At the optB88-vdW level, Ge3Hf3N8 [Imm2] shows a formation enthalpy of -1.0 eV atom⁻¹.